Computed values

DFT (PBEsol) gives a 6-atom Nb cluster on α-cristobalite SiO2(101) with 4.9 F per nm² (unreacted with the surface) (remark: the same calculation in r2SCAN+rVV10 missed its lab check; may include a change of the surface itself; rests on an intact structure that is metastable against reacting with the surface) a relative energy of the upright or heaped isomer with respect to the flat-lying isomer of -3.27 eV.
hybrid DFT (HSE06) gives Al on Y's site next to Al on Y's site in cubic Y2O3 in Ia-3 (charge -1, spin 1/2, on the Y site with 6 O at a mean 2.28 Å and the Y site with 6 O at a mean 2.28 Å, about C1 symmetry) a summed spin population Σρ(Al) of 0.01 electrons, a summed spin population Σρ(O) of 0.37 electrons and a summed spin population Σρ(Y) of 0.62 electrons.
a mean-field microkinetic model on r²SCAN+rVV10//rev-vdW-DF2 (worse than guessing on published processes) gives thermal ALD of MoSi<sub>2</sub> on Mo/Si-terminated tetragonal MoSi<sub>2</sub>(110) from MoOCl<sub>4</sub>, then SiH<sub>4</sub>, then H<sub>2</sub> (doses: 10 Pa for 2 s then 100 Pa for 10 s then 100 Pa for 10 s, with 5 s purges) (remark: this model missed its lab check; some by-products' volatility is assumed; no growth of MoSi2, with solid SiO2 favoured; that may be false, as this functional puts deposition too far uphill) a net growth per cycle (GPC) of Mo at 100 °C of 0.00 atoms/nm², a net growth per cycle (GPC) of Si at 100 °C of 0.00 atoms/nm², a net growth per cycle (GPC) of Mo at 200 °C of 0.00 atoms/nm², a net growth per cycle (GPC) of Si at 200 °C of 0.00 atoms/nm², a net growth per cycle (GPC) of Mo at 300 °C of 0.00 atoms/nm² and a net growth per cycle (GPC) of Si at 300 °C of 0.00 atoms/nm².
PBEsol at r²SCAN's lattice gives the N–Li complex (N<sub>O</sub>–Li<sub>Ga</sub>) in beta-Ga<sub>2</sub>O<sub>3</sub> (charge +3, at a 4-fold site of Ga and a 3-fold site of O, C1 symmetry, local vibrational mode: the 2nd highest of 3, mainly a stretch of O-N) (remark: its lab check passed, but had no case like this) a harm. freq. of 1258 1/cm.
ωB97X-D3(BJ) predicts that gaseous BBr3(NHMe2) (name: tribromo(dimethylamine)boron) has a largest Br–B–N bond angle of 108 °.
DFT (r2SCAN) gives an In atom (bonded to 5 O; 3.61 Å from the defect) at an O vacancy holding one H (charge -1; as H on metal; the missing O was bonded to 1 In and 2 Ga; nearest metals Ga at 1.8 Å, In at 2.4 Å, Ga at 2.8 Å, In at 3.4 Å and Ga at 3.5 Å) in amorphous oxide with a metal composition of In:Ga:Zn = 3:2:1 (remark: not checked against measurements; a learned potential made the glass; it may ionize in a larger cell; metals trap two of the electrons, and in HSE06 such forms are almost never as stable as charge +1; without the cell's charged background, about 0.2 eV higher per unit of positive charge; with the core hole its sign may differ) an initial-state In 1s core-level binding energy shift relative to the In average in the defect-free film of -0.14 eV and a ΔE<sub>B</sub>(In 1s, initial state) with respect to the same site in the defect-free cell of -0.02 eV.
PBEsol ΔSCF on r²SCAN+rVV10 geometries gives an F atom (bonded to C, and to Ti of the surface) of intact adsorbed CF3 on bare (100) face of TiN (coverage 0.86 per nm²) (remark: its lab check passed, but had no case like this) a F 1s BE (vs. E<sub>F</sub>, one-point calibration to experiment) of 686.24 eV.
PBEsol ΔSCF on r²SCAN+rVV10 geometries predicts that a Cl atom (bonded to Mo, and to 2 Rh of the surface; one of 2 alike) of intact adsorbed MoOCl4 on adsorbate-free Rh(111) (coverage 1.01 per nm²) (remark: not checked against measurements; at best metastable, as a reacted form is lower) has a Cl 2p3/2 BE shift (after adding the work function of the surface without adsorbates, reference: Cl attached to Mo in MoOCl<sub>4</sub> vapor) of -1.53 eV.